Task: estimate the r²SCAN result for BaCd5 [P6/mmm] (on the lattice of BaAg5).
Answer: intraband plasma frequency ω_p (isotropic average) 5.285 eV, ω_p (basal plane) 4.981 eV, Drude plasma frequency for light polarized along c 5.846 eV, bulk resistivity × MFP, directional mean 15.16 10⁻¹⁶ Ω m², in-plane ρλ product 16.56 10⁻¹⁶ Ω m² and ρλ figure of merit for c-axis transport 12.98 10⁻¹⁶ Ω m²

Task: estimate the PET-OMAD-S (machine-learned potential) result for CaLa3 [P-6m2] (remark: without LO-TO splitting).
Answer: highest phonon wavenumber at q = 0 (without LO–TO splitting) 121 1/cm

Q: What does rVV10 give for BaBi2O4 [R-3m]?
A: The calculated min. direct gap is 2.508 eV.

Q: What does HISS give for gamma-TiAl [P4/mmm] (-1% axial strain in the [001] direction)?
A: The DOS near E_F (about ±0.2 eV) is 0.497 states/eV per atom, the average electron speed at the Fermi level is 5.981 10⁵ m/s, the energy relative to the unstrained structure is 1.029 meV/atom and the uniaxial stress (tension positive) is -1.565 GPa.